Simulation summary

r2SCAN meta-GGA gives Sc₃Co₂RuSn₃ [P-62m, #189] a plasma energy of 1.75 eV, an rms electron group velocity at EF of 1.92 ×10⁵ m/s, a ρ·λ of 33.9 ×10⁻¹⁶ Ω m², a plasma frequency along the direction where it is lowest of 1.44 eV, a plasma frequency along the direction where it is highest of 1.88 eV and a figure of merit ρλ along the optimal transport axis of 30.2 ×10⁻¹⁶ Ω m².

r2SCAN meta-GGA gives Nb₄ZnGaC₂ [P-6m2, #187] a plasma energy of 3.30 eV, an rms electron group velocity at EF of 4.01 ×10⁵ m/s, a ρ·λ of 20.0 ×10⁻¹⁶ Ω m², a plasma frequency along the direction where it is lowest of 1.80 eV, a plasma frequency along the direction where it is highest of 3.83 eV and a figure of merit ρλ along the optimal transport axis of 15.0 ×10⁻¹⁶ Ω m².